Calculated properties

hexagonal CsC8 [P6/mmm], (0001)-oriented surface by DFT (r2SCAN) -> surface energy 0.21 J m-2